DFT results

According to transition-state theory on RPBE, one Ir adatom at the A step of Ni(111), the step with a square microfacet (remark: the same calculation in r2SCAN+rVV10 missed its lab check on barriers) has a hopping rate per path along the step edge, at its foot, at 25 °C of 77 s⁻¹, a hopping rate per path along the step edge, at its foot, at 100 °C of 10000 s⁻¹, a hopping rate per path along the step edge, at its foot, at 250 °C of 2.7e+06 s⁻¹ and a hopping rate per path along the step edge, at its foot, at 400 °C of 6e+07 s⁻¹.
According to transition-state theory on r²SCAN+rVV10, a single Sb adatom at a close-packed step of Ag(100) (remark: this method missed its lab check on barriers) has a hopping rate per path along the step edge, at its foot, at 25 °C of 1.1e+06 s⁻¹, a hopping rate per path along the step edge, at its foot, at 100 °C of 2e+07 s⁻¹, a hopping rate per path along the step edge, at its foot, at 250 °C of 5.8e+08 s⁻¹ and a hopping rate per path along the step edge, at its foot, at 400 °C of 3.7e+09 s⁻¹.
At the transition-state theory on PBEsol with r²SCAN+rVV10's prefactor level, a single Sn adatom at a B step (with a triangular microfacet) of Cu(111) (remark: the same calculation in r2SCAN+rVV10 missed its lab check on barriers) shows a hopping rate per path along the step edge, at its foot, at 25 °C of 1.9e+07 s⁻¹, a hopping rate per path along the step edge, at its foot, at 100 °C of 1.9e+08 s⁻¹, a hopping rate per path along the step edge, at its foot, at 250 °C of 2.5e+09 s⁻¹ and a hopping rate per path along the step edge, at its foot, at 400 °C of 1.1e+10 s⁻¹.
At the transition-state theory on RPBE with r²SCAN+rVV10's prefactor level, a single Fe adatom at a close-packed step of W(110) (remark: the same calculation in r2SCAN+rVV10 missed its lab check on barriers) shows a hopping rate per path along the step edge, at its foot, at 25 °C of 7800 s⁻¹, a hopping rate per path along the step edge, at its foot, at 100 °C of 420000 s⁻¹, a hopping rate per path along the step edge, at its foot, at 250 °C of 4e+07 s⁻¹ and a hopping rate per path along the step edge, at its foot, at 400 °C of 4.9e+08 s⁻¹.